| compound | symmetry | method | result |
|---|---|---|---|
| BiIn$_{2}$SbTe$_{6}$ | Pm | r2SCAN+D3(BJ) | shortest In–neighbor distance in the first coordination shell 2.875 Å; first-shell In bond distance (max.) 3.147 Å |
| MgCu$_{2}$SnSe$_{3}$Te | Cm | PET-OMat-S (machine-learned potential) | volume per atom 26.1 A^3/atom |